Simulation summary

high quartz (silica) was studied in PBE+D3 (remark: doubtful: it includes the strain energy of another functional's geometry), where its relative energy vs. the P3221 polymorph equals 28.75 meV/atom.